| compound | symmetry | case | theory | remark | result |
|---|---|---|---|---|---|
| amorphous In-Ga-Zn-O (In:Ga:Zn = 1:3:2) | - | O atom (bonded to 1 Ga and 3 Zn; to 1 Ga and 2 Zn without the defect; 3.96 Å from the defect) at an O vacancy holding two H (charge +2; as one H on metal and a hydroxyl; the missing O was bonded to 1 Ga and 3 Zn; nearest metals Ga at 1.7 Å, Zn at 2.1 Å, Zn at 2.2 Å, Zn at 2.7 Å and Ga at 3.0 Å) | HSE06 on r2SCAN geometries | such values missed their lab check; a learned potential made the glass; includes a lasting rearrangement of the glass; the sign means little, as η is near 1 | quadrupole coupling C_Q of ¹⁷O -2.87 MHz |
| InGaZnO₄ in a low-density amorphous state at 5.53 g/cm³ | - | In atom (bonded to 5 O; 2.81 Å from the defect) at an O vacancy holding one H (charge -1; as H on metal; the missing O was bonded to 3 In and 1 Ga; nearest metals Zn at 1.4 Å, In at 1.8 Å, In at 2.3 Å, Ga at 3.0 Å and Ga at 3.5 Å) | LAK on r2SCAN geometries | such values missed their lab check, which had only other elements; a learned potential made the glass; metals trap two of the electrons, and in HSE06 such forms are almost never as stable as charge +1; includes a lasting rearrangement of the glass; the sign means little, as η is near 1 | quadrupole coupling C_Q of ¹¹⁵In -194 MHz |
| MoI/Mo(110) | - | - | RPBE//rev-vdW-DF2 | the same calculation in rev-vdW-DF2 missed its lab check; some starts fell apart, so it may be short-lived | formation energy (against Mo(s), HI(g) and H2(g)) -0.97 eV |
| Si₂N₂O | Cmc2₁ | nearest-neighbor V_Si–F_O pair, charge -1, spin 1, about C1 symmetry | HSE06 | - | net spin on all the F atoms 0.00 electrons; net spin on all the N atoms 1.92 electrons; net spin on all the O atoms 0.02 electrons; net spin on all the Si atoms 0.06 electrons |